Computed values

an Ir2Co(001) slab in C2/c (8.6 Å film) was studied in r2SCAN (remark: doubtful: it includes the strain energy of another functional's geometry), where its surface energy σ equals 2.18 J/m².
Within MEAM (force field), the (11-20) surface of Fe3Co2Ni in P-3m1 (4.0 Å film) is found to have a surface energy σ of 2.13 J/m².
Within PBE, Ba6N2BiSb in P-6m2 (remark: doubtful) is found to have a Voigt-Reuss-Hill Poisson ratio ν_VRH of 0.324.
Within PBEsol, Sn_Zn in ZnLi3 in Fm-3m (1 in 8) is found to have a substitution energy of -1.45 eV.
A neutral Se-on-Mo antisite in WMoSe4 in P-6m2 (24-atom cell) was studied in rev-vdW-DF2, where its avg. 1NN radial relaxation around the defect (+ outward, − inward) equals 0.104 Å and its max. displacement of host atoms equals 0.175 Å.
ScLaBe2O5 in Cc was studied in LDA, where its CBM effective mass equals 1.30 m₀.
A neutral In vacancy (next to 1 As and 3 Sb) in In4BAs2Sb3 in Cm (30-atom cell, from the pure elements) was studied in PET-OMAD-S (machine-learned potential), where its defect formation energy equals 1.10 eV.
Within HSE06@PBE, a sheet of ZrSSe in P3m1 (2 layers) (remark: doubtful) is found to have an E_vac − E_VBM of 6.14 eV.
Within AM05, a PdPtGe2(010) slab in Pmc2_1 (6.2 Å film) is found to have a WF of 4.70 eV.
Within PBE0@PBE, a CdMgSe2(110) slab in I-42d (12.7 Å film) is found to have an electron affinity χ of 3.54 eV.
Within PBE, the (11-20) surface of Ti in P6/mmm (6.9 Å film) is found to have a density of states N(E) averaged over approximately EF ± 0.2 eV of 2.015 states/eV per atom.
Ni4As3Bi in Pmm2 was studied in PBE, where its a-axis lattice constant equals 3.755 Å, its lattice parameter b equals 5.131 Å, its lattice constant c equals 6.619 Å, its mass density equals 8.706 g/cm^3, its average nearest-neighbour interatomic distance equals 2.459 Å and its mean Bi–neighbor distance (6 nearest neighbors) equals 2.669 Å.
The (11-20) surface of InGaO3 in R3c (7.9 Å film) was studied in PBEsol, where its electron affinity χ equals 5.54 eV.
V_Ga (q = 0) (next to 1 Ga and 3 Te) in a sheet of Ga6Te3SeS2 (36-atom cell) was studied in PBEsol, where its thickness excluding van der Waals radii equals 5.217 Å, its avg. 1NN radial relaxation around the defect (+ outward, − inward) equals -0.305 Å and its max. displacement of host atoms equals 1.433 Å.
Within PBEsol, a FeB-type HfSi(100) slab (17.2 Å film) is found to have a density of states N(E) averaged over approximately EF ± 0.2 eV of 0.427 states/eV per atom.
Within HSE06@PBE, a SnHfS4(100) slab in P2_1 (18.6 Å film) is found to have a computed direct band gap of 1.386 eV.